Calculated properties

## orthorhombic Ca2FeRh2 in Immm, no. 71
r2SCAN results
elastic constant (C11): 132 GPa
elastic constant (C12): 93.3 GPa
elastic constant (C13): 44.6 GPa
elastic constant (C22): 149 GPa
elastic constant (C23): 47.8 GPa
elastic constant (C33): 125 GPa

## monoclinic C8H9F8N4NiP in C2/c, no. 15
r2SCAN+rVV10 results
elastic constant (C46): 1.3 GPa

## tetragonal Fr2Sr2BiSb in P4mm, no. 99
r2SCAN+rVV10 results
electrons per atom (filled shells, Bi 6s): 1.8
band centre from the valence band top (filled shells, Bi 6s): -9.19 eV
electrons per atom (filled shells, Bi 6p): 4.8
band centre from the valence band top (filled shells, Bi 6p): -0.47 eV
electrons per atom (filled shells, Sb 5s): 1.8
band centre from the valence band top (filled shells, Sb 5s): -7.41 eV

## Ag3MnCr8S16 in R3m
r2SCAN results
energy of formation: -0.87 eV per atom